DFT results

NH3 adsorbed on bare Ni(100), coverage 1.04 per nm², intact by r2SCAN+rVV10 => shortest bond from adsorbate N to surface Ni 1.99 angstrom, largest change in N–H bond distance upon adsorption 0.003 angstrom